{"compound": "Ti3C2N", "space_group": "Immm", "method": "r2SCAN", "highest mode slope [cm-1/GPa]": 3.0, "highest mode Gruneisen parameter": 1.19, "least Gruneisen parameter of modes from 50 cm-1": 1.19, "bulk modulus [GPa]": 276}